{"formula": "underdense amorphous InGaZnO₄ of density 5.24 g/cm³", "case": "O atom (bonded to 1 In and 3 Zn at 1.96 to 2.14 Å), defect-free, quenched sample 4", "xc": "HSE06 on r²SCAN geometries", "remark": "such values missed their lab check; a learned potential made the glass", "electric quadrupole coupling constant C_Q of the O-17 nucleus [MHz]": 2.35}